{"formula": "SiO2 (silicon(IV) oxide)", "sg": "I41/amd", "case": "pressure: 8 GPa", "xc": "LDA", "remark": "doubtful: it includes the strain energy of another functional's geometry", "H − H(Ibam) [meV/atom]": -475.5}